Simulation summary

Calculations on a C atom (in C16H36MgN4; bonded to 2 N and C; one of 2 alike) of reacted bis(N,N'-diisopropylacetamidinato)magnesium (turned into C16H36MgN4 (with H2 from the slab, on O)) on (101)-oriented α-cristobalite SiO2 with a single-silanol surface concentration of 4.9 × 10¹⁴ cm⁻² (surface concentration Γ = 0.61 nm⁻²) with r²SCAN ΔSCF on r²SCAN+rVV10 geometries (remark: its lab check passed, but had no case like this; other products may be lower) yield a core-level C 1s binding energy (from the vacuum level of the adsorbate-free surface, calibrated to one measured line) of 293.07 eV.
Calculations on the gas-phase dissociative electron attachment e⁻ + Hf(SiH3)(OMe)3 → Hf(OMe)3 + SiH3⁻ with ωB97M-V//ωB97X-D3(BJ) (remark: not checked against measurements) yield a thermochemical threshold energy at 0 K of 1.52 eV.
Calculations on the reaction Al* + F* + HI(g) → AlI* + HF(g) at a top Al atom (originally bonded to 5 F) on α-AlF3(01-12), five-coordinated site (simulation cell with a 1.92 nm² cross-section parallel to the surface) with ωB97M-V//r²SCAN+rVV10 (remark: not checked against measurements; a state may be metastable) yield a reaction energy of the ligand's uptake of 0.97 eV.
With ωB97M-V//ωB97X-D3(BJ), we obtain for the gas-phase DI channel e⁻ + Ru(O)H2 → 2e⁻ + Ru(O)H⁺ + H (remark: not checked against measurements; a ground state's spin is unsure) a thermochemical threshold energy at 0 K of 11.77 eV.
With ωB97M-V/SMD//B3LYP-D4, we obtain for the second transition state in the aqueous cleavage of the Ti-N bond of Ti(OH)3-NH2 (a cluster model of the oxidised surface of a nitride of Ti) by H3PO4 (3 further explicit waters, etchant at 1 mol/L, a path on which the metal first binds the new group; at this point: Ti-O forms) a Ti-N Wiberg bond order (bond to the leaving group) of 0.40, an intrinsic atomic orbital charge on the central Ti of 1.51 e, an intrinsic atomic orbital charge on the leaving N of -0.78 e and a Ti-O Wiberg bond order (forming bond) of 0.07.
With RPBE, we obtain for Si solute at the (11-24)[1-100] symmetrical tilt grain boundary in hcp Ru (solute concentration at the boundary of 1 atom/0.65 nm²) (remark: only its sign in r2SCAN was checked against measurements) a Rice-Wang change in the work of separation per solute atom (negative if embrittling) (solute left where the cleavage finds it) of -0.66 eV.
Calculations on an O-vacancy center near the interface of a nitrided SiO2 gate dielectric on polar-oriented 4H-SiC (interface 1: nitrided SiO2/4H-SiC(0001), Si face, depth into amorphous SiO2: 0.9 Å, site coordination: 2 Si) with HSE06 (remark: one site in one model; shallow levels aren't counted) yield a stable charge with the Fermi level at the VBM of 4H-SiC of 2 e and a stable charge with the Fermi level at the CBM of 4H-SiC of 0.00 e.
With r²SCAN-D4//ωB97X-D3(BJ), we obtain for gaseous Ge(OH)⁻ (triplet, anion of: hydroxogermanium) (remark: the singlet is spin-contaminated, so the true gap is probably about twice this) an electronic energy of the singlet relative to the triplet of 0.17 eV.
Calculations on a Zn atom (bonded to 4 O; 3.29 Å from the defect) at an O vacancy holding two H (charge +2; as one H on metal and a hydroxyl; the missing O was bonded to 3 In and 1 Zn; nearest metals In at 2.0 Å, Zn at 2.1 Å, In at 2.3 Å, In at 2.7 Å and Ga at 3.1 Å) in amorphous oxide with a metal composition of In:Ga:Zn = 4:2:3 with r2SCAN (remark: not checked against measurements; a learned potential made the glass; without the cell's charged background, about 0.2 eV higher per unit of positive charge; with the core hole its sign may differ) yield an initial-state Zn 1s binding-energy shift (relative to its element's mean in the defect-free film) of 0.07 eV and an initial-state Zn 1s binding-energy shift (relative to the same atom without the defect) of -0.22 eV.
Calculations on H2O adsorbed on a full inhibitor layer of 2,2,6,6-tetramethyl-3,5-heptanedione (enol) (bound by Hthd → C11H19O2* + ½ H2; 1.3 per nm²) on clean W(110) surface (cell footprint 1.48 nm²) with r²SCAN+rVV10 yield a shortest distance from the molecule's O to the surface's W of 2.36 Å and a net Bader charge of the adsorbed molecule of -0.03 e.
With r²SCAN+rVV10, we obtain for a Cl atom (in Cl3MoO; bonded to Mo, and to 2 Cu of the surface) of reacted MoOCl4 (split into Cl3MoO (on Cu) and Cl (on Cu)) on bare Cu(111) (coverage 1.14 per nm²) (remark: other products may be lower) a bond length Cl-Mo of 2.53 Å, a shortest bond length Cl-Cu (to the surface) of 2.38 Å, a longest bond length Cl-Cu (to the surface) of 2.55 Å and a height above the adsorbate-free surface's top heavy atom of 2.2 Å.
With RPBE, we obtain for Co(0001) surface alloy with 25 at.% Pd in the outermost layer (remark: the added element's arrangement is assumed) a work function of 4.76 eV.
Calculations on the band of the rock of CH3 bonded to C (mixed with the C-C stretch of CH2 bonded to C and Si; C-C stretch of CH3 bonded to C; the higher in wavenumber of 2 such; one mode per cell) at the reacting site after the step Si-H* + Si(nPr)(OMe)3 → Si-Si(nPr)(OMe)2* + MeOH on dimerized Si(100) slab (2×1 reconstruction, one terminal H per dimer atom) (cell covering 1.2 square nanometres) with r²SCAN+rVV10 (remark: not checked against measurements; this method's intensities are noisy on Si and Ge, and weak ones by twofold or more; the product may have lower forms) yield an infrared intensity (per cell, field normal to the surface) of 1.0 km/mol.
With r2SCAN, we obtain for the Si vacancy in the terminating Si layer of B20 RhSi(111) (most stable termination, unreconstructed) (remark: not checked against measurements; this ideal face wouldn't be stable in equilibrium) a Vineyard attempt frequency of 6.0 THz and a magnitude of the saddle's imaginary frequency of 3.0 THz.
With PBEsol, we obtain for a 6-atom Sn cluster on bare β-Mo2N(001) (lowest flat-lying form) a shortest Sn-Sn distance within the cluster of 3.07 Å, a shortest distance to a surface N atom of 2.36 Å, a net Bader charge on the cluster of 0.03 e, a net Hirshfeld spin moment on the cluster of 0.0 μB and an adhesion energy against the free cluster frozen in this shape (positive if bound) of 14.30 eV.
Calculations on an In atom (neighbours O at 2.08, 2.22, 2.23 and 2.36 Å; H at 1.72 Å; nearest metal Zn at 2.93 Å; 1.72 Å from the defect) at an O vacancy holding two H (charge 0; as two H on metals; the missing O was bonded to 1 In and 2 Ga; nearest metals Ga at 2.0 Å, Ga at 2.0 Å, In at 2.4 Å, Zn at 2.9 Å and Zn at 3.0 Å) in InGaZnO4 in the amorphous phase with r2SCAN (remark: such values missed their lab check, which had only other elements; a learned potential made the glass) yield a quadrupole coupling C_Q of ¹¹⁵In of -430 MHz and a field-gradient asymmetry η of 0.28.
Calculations on NHNH* → 2 NH* on Ir(211) with rev-vdW-DF2 (remark: not checked against measurements) yield a reaction energy (each species adsorbed separately) of -1.06 eV.
Calculations on gaseous ICl2⁻ (singlet, anion of: iodine dichloride) with ωB97X-D3(BJ) yield a I-Cl distance (center to ligand) of 2.544 Å and a Cl-I-Cl angle of 180 degrees.
Calculations on a Ga atom (bonded to 4 O; 2.48 Å from the defect) at interstitial H (charge +1; as a hydroxyl; nearest metals Ga at 2.3 Å, Ga at 2.5 Å, Zn at 2.6 Å, In at 2.7 Å and Zn at 3.2 Å) in amorphous oxide with a metal composition of In:Ga:Zn = 2:2:1 with HSE06 on r²SCAN geometries (remark: such values missed their lab check; a learned potential made the glass) yield a quadrupole coupling C_Q of ⁷¹Ga of -20.9 MHz.
Calculations on one Ti atom on free-standing monolayer 1T-ZrS2 with two S vacancies, one in each face and as close as they can be (where it lands) with r²SCAN+rVV10 yield a Bader charge of Ti of 1.10 e, a Hirshfeld moment of Ti of 0.30 μB, a net spin moment of 2 μB, a shortest Ti-S distance of 2.31 Å and a shortest Ti-Zr distance of 2.91 Å.
Calculations on the surface reaction Si2H6(ad) → SiH3SiH2(ad) + H(ad) on the Si termination of C54-TiSi2(111) in the presence of 8.8 preadsorbed Br atoms per nm² (1.36 nm² of surface per periodic cell) with harmonic transition-state theory on r²SCAN+rVV10//rev-vdW-DF2 (remark: the same calculation in rev-vdW-DF2 missed its lab check on clean surfaces' barriers; the layer has a lower arrangement that the search missed; the surface itself rearranges; the search may have missed a lower arrangement of the layer; may include a further rebuilding of the surface; the layer is metastable) yield a log10 of the reaction probability per collision from the gas (300 °C, if the layer doesn't block it) of -15.1.
With scalar-relativistic r²SCAN, we obtain for the boron–bromine neutral-atom pair in isolation (unrestricted formalism, lowest electronic state obtained) a net number of unpaired spins (0.9 Å apart) of 0.00, a net number of unpaired spins (1 Å apart) of 0.00, a net number of unpaired spins (1.1 Å apart) of 0.00, a net number of unpaired spins (1.2 Å apart) of 0.00, a net number of unpaired spins (1.3 Å apart) of 0.00 and a net number of unpaired spins (1.4 Å apart) of 0.00.
With r²SCAN-D4//ωB97X-D3(BJ), we obtain for the gas-phase dissociation Mg(iPr)Cl → MgCl + iPr (remark: not checked against measurements) a bond dissociation energy at 0 K of 1.83 eV.
With r2SCAN, we obtain for Ge (Fd-3m) ((111) equi-biaxial tensile straining with free Poisson relaxation perpendicular to the plane) a strain energy (at 12% biaxial strain) of 258.1 meV/atom, a strain energy (at 14% biaxial strain) of 331.6 meV/atom, a strain energy (at 16% biaxial strain) of 409.3 meV/atom, a strain energy (at 18% biaxial strain) of 489.9 meV/atom, a strain energy (at 20% biaxial strain) of 571.7 meV/atom and a strain energy (at 22% biaxial strain) of 653.6 meV/atom.
With r²SCAN+rVV10, we obtain for the zinc (0001) surface a work function of 3.97 eV.
Calculations on gaseous Hf(SiCl3)Cl3 (name: trichloro(trichlorosilyl)hafnium) with ωB97M-V//ωB97X-D3(BJ) yield a Cl 3p share of the orbital emptied by vertical ionization of 45 %, a Hf 5d share of the orbital emptied by vertical ionization of 19 %, a Si 3p share of the orbital emptied by vertical ionization of 16 %, a Si 3s share of the orbital emptied by vertical ionization of 7 %, a Hf 6s share of the orbital emptied by vertical ionization of 6 % and a share of the orbital emptied by vertical ionization that lies outside the free atoms' occupied shells of 6 %.
With vdW-DF2, we obtain for NEt3 adsorbed on bare TiN(100) (coverage 0.86 × 10¹⁴ cm⁻², molecular state) (remark: the same calculation in r2SCAN+rVV10 missed its lab check) an adsorption energy (negative if bound) of -0.75 eV.
Calculations on an In atom (neighbours O at 2.03, 2.06, 2.13 and 2.14 Å; nearest metal Zn at 3.12 Å; 2.73 Å from the defect) at an O vacancy (charge +1; the missing O was bonded to 3 In and 1 Zn; nearest metals Zn at 1.9 Å, In at 2.1 Å, In at 2.4 Å, In at 2.7 Å and Zn at 3.6 Å) in amorphous oxide with a metal composition of In:Ga:Zn = 1:1:2 with HSE06 on r²SCAN geometries (remark: not checked against measurements; a learned potential made the glass; it may ionize in a larger cell; this method's Ga and In couplings were 30 to 70% too small in two measured radicals; the isotropic part lacks core polarization; this form is never the stable one in HSE06) yield an isotropic ¹¹⁵In hyperfine coupling of 112 MHz, a principal ¹¹⁵In hyperfine value (smallest in size) of 110 MHz, a principal ¹¹⁵In hyperfine value (middle in size) of 111 MHz and a principal ¹¹⁵In hyperfine value (largest in size) of 114 MHz.
With DLPNO-CCSD(T)/CBS//B3LYP-D4 plus ωB97M-V/SMD solvation, we obtain for the aqueous reaction H2O2 + InCl2(SbH2)(H2O) → H2O + InCl2(OSbH2)(H2O) (undissociated molecules at 1 mol/L in pure water, no explicit solvent) (remark: checked against only a few measurements) a Gibbs energy of reaction at 25 °C of -294.3 kJ/mol.
With HSE06, we obtain for iron at an interstitial site (Fe_i) in alpha-Al2O3 (R-3c) (charge +1, spin 3/2, about Ci symmetry, nucleus: Al with 6 O at 1.83 to 2.03 Å, 2.82 Å from the atom with the most spin, mean of 2 alike) a quadrupole coupling eQVzz/h of ²⁷Al of 1.93 MHz, a field-gradient asymmetry η of 0.88, a net spin on the atom (in its Voronoi cell) of -0.001 electrons and a net p spin on the atom (in its PAW sphere) of -0.001 electrons.
With r²SCAN + defect scattering theory, we obtain for off-center N_Si in SiTi (Pnma) (remark: not checked against measurements; only the initial slope, as a whole at.% may add far less) a residual resistivity in the dilute limit (averaged over directions) of 45.7 μΩ cm per at.%, a residual resistivity in the dilute limit (along a) of 48.0 μΩ cm per at.%, a residual resistivity in the dilute limit (along b) of 43.2 μΩ cm per at.% and a residual resistivity in the dilute limit (along c) of 45.8 μΩ cm per at.%.
Calculations on H at an interstitial site in amorphous Ga-Zn oxide (Ga:Zn = 2:1 at. ratio) (charge -1 (hydroxyl), O–Ga bond length 1.92 Å, O–Zn 2.05 and 2.28 Å, H to next O 1.56 Å) with r2SCAN (remark: a learned potential made the glass; this method's wavenumbers just missed their lab check) yield a harmonic O-H stretch wavenumber of 2846 cm-1, a O-H bond length of 1.008 Å and a Bader charge of H of 0.62 e.